Calculated properties

low-density amorphous InGaZnO₄ (5.53 g/cm³), O atom (bonded to 1 In and 2 Ga; 3.79 Å from the defect) at an O vacancy holding one H (charge +1; as H on metal; the missing O was bonded to 2 In, 1 Ga and 1 Zn; nearest metals Ga at 1.7 Å, Zn at 2.0 Å, In at 2.6 Å, In at 2.9 Å and Ga at 3.2 Å); HSE06 on r2SCAN geometries (remark: such values missed their lab check; a learned potential made the glass); oxygen-17 quadrupolar coupling C_Q 5.72 MHz
PdSi (space group Pnma), Pd vacancy; DFT-PBEsol (remark: the same calculation in r2SCAN missed its lab check on diffusion in compounds); defect formation energy (effective), E_f^eff, for the on-stoichiometry crystal at 300 °C 0.95 eV
amorphous SiO2 with 4.1 OH per nm², reaction Ru(C6H6)(chd) → Ru(C6H6)* + chd (Ru(C6H6)(chd) = (benzene)(1,3-cyclohexadiene)ruthenium) at a full inhibitor layer of (dimethylamino)trimethylsilane (bound by SiMe3(NMe2) + H* → SiC3H9* + C2H7N; 2.8 per nm²), less one molecule per cell,, 1.45 nm² cell; HSE06-D3(BJ)//r2SCAN+rVV10 (remark: not checked against measurements; one patch of a glass that a learned potential made; the slab has a lower form); reaction energy including product desorption, relative to the separated reactants 3.05 eV
gas-phase silylation Ru(CH3)Cp(CO)2 + SiH4 → Ru(SiH3)(CH3)(CO)2 + CpH; ωB97X-D3(BJ); Ru–C bond distance (reacting bond, first reactant) 2.25 angstrom; MBO(Ru–C) for the reacting bond in the first reactant 1.84; Hirshfeld charge of Ru in the first reactant 0.33 e; d(H–Si) of the reacting bond in the second reactant 1.48 angstrom; H-Si Mayer BO (reacting bond, reactant 2) 0.96
HfO₂(1̄11) (monoclinic, hydroxylated, terminal OH 2.3/nm², bridging OH 2.3/nm²), band of the bend of OH bonded to two Hf (mixed with the antisymmetric Hf-O stretch of O bonded to three Hf; the 3rd highest in wavenumber of 5 such; one mode per cell) at the reacting site after the step O-HfCl3* + H2O → O-HfCl2(OH)* + HCl (earlier: HfCl4 binds at O-H and loses Cl as HCl), lateral cell size 1.3 nm²; r2SCAN+rVV10 (remark: the product may have lower forms); relative weight of the specified vibration in the band 69 %
amorphous Si₃N₄ with 4.3 NH₂ and 4.3 NH per 100 Å² of surface, reaction [C2F3O2]* + MoCl5 → Cl* + [C2F3O2]MoCl4 at a full inhibitor layer of CF3COOH (bound by CF3COOH + NH2* → C2O2F3* + NH3; 3.4 per nm²), less one molecule per cell,, lateral cell area: 1.16 nm²; r2SCAN+rVV10 (remark: one patch of a glass that a learned potential made; the slab has a lower form); transition-state Bader charge of the reacting Si atom 3.05 e; transition-state Bader charge of the reacting O atom -1.27 e; transition-state Bader charge of the reacting Mo atom 2.10 e; transition-state Bader charge of the reacting Cl atom -0.55 e
amorphous In-Ga-Zn oxide (In:Ga:Zn = 3:2:1), In atom (bonded to 5 O; 3.81 Å from the defect) at interstitial H (charge +1; as a hydroxyl; nearest metals Zn at 2.4 Å, Ga at 2.5 Å, In at 2.6 Å, In at 2.9 Å and Ga at 3.0 Å); DFT-r2SCAN (remark: not checked against measurements; a learned potential made the glass; without the cell's charged background, about 0.2 eV higher per unit of positive charge; with the core hole its sign may differ); initial-state In 1s binding energy relative to the average for indium in the defect-free film 0.11 eV; initial-state indium 1s core-electron binding energy minus that of the same atom without the defect 0.08 eV
an isolated pair of neutral Rb and Pb atoms, lowest electronic state found, positive if the Pb end is positive; scalar-relativistic r2SCAN; μ at 0.8 Å separation -4.88 D; μ at 0.9 Å separation -4.70 D; μ at 1 Å separation -4.89 D; μ at 1.1 Å separation -5.31 D; μ at 1.2 Å separation -5.82 D; μ at 1.3 Å separation -6.28 D
reaction Al(CH3CH(CH2)CH3)3(g) + Ir(acac)(CO)2(g) → IrAl(s) + CH3C(O)CHCCH2(g) + 2 CH3C(CH2)CH3(g) + CH3CCH(g) + 3 CO(g) + 4 H2(g), acac: acetylacetonate; CCSD(T) with measured sublimation enthalpies and rev-vdW-DF2's formation energy of the solid; reaction enthalpy at 298 K 5.99 eV
scission of surface-bound CCHCHCCHC into surface-bound CCHCHC and CHC on Rh(111) predosed with O to 6.0 atoms/nm², simulation cell of 1.01 nm² in the surface plane; optB88-vdW//rev-vdW-DF2 (remark: not checked against measurements); Δ_rE for separately adsorbed species 0.98 eV
bare (111)-oriented Cu₂O surface, ordered monolayer of the phosphonic acid C6H6F9O3P (R-PO(OH)2 → RPO3H* + H*, R = 1H,1H,2H,2H-perfluorohexyl, H* on a surface anion); rev-vdW-DF2 (remark: this kind of calculation missed its lab check; a non-stoichiometric surface may be more stable; at one density or more, includes a rearrangement of the surface; at one density or more, a proton has passed between the heads, so the equation gives their average form; at one density or more, protons moved, so the layer isn't quite the equation's product); packing density with the lowest energy per molecule among 1.61, 2.15 and 3.23 2.15 molecules/nm²
a-InGaZnO (In:Ga:Zn = 1:4:1), Ga atom (bonded to 4 O at 1.80 to 1.87 Å) (the higher in coupling of 2 such), quenched structure 2, no defects; r2SCAN with semicore states (remark: such values missed their lab check; a learned potential made the glass); quadrupole interaction constant C_Q of the ⁷¹Ga nucleus 18.2 MHz